First-principles data

PBEsol ΔSCF on r²SCAN+rVV10 geometries run on O(2×1)/Mo(110) with threefold-hollow adsorption at θ_O = 0.5, Mo atom (in ClMoO2; bonded to 2 O and Cl, and to O and Mo of the surface) of the adsorbed product of the step MoO2Cl2 → MoO2Cl* + Cl*, adsorption density 0.89 nm⁻² (remark: its lab check passed, but had no case like this; the product may have lower forms; less sure for a transition metal in a compound) finished: core-level Mo 3d5/2 binding energy (from the Fermi level, calibrated to one measured line) = 229.38 eV, core-level Mo 3d5/2 binding-energy shift (relative to the substrate's own line) = 1.48 eV